## CaRu₆P₄ (P6̄m2)
r²SCAN results
mean imaginary dielectric constant ε₂ due to interband transitions at wavelengths of 800 to 2500 nm: 41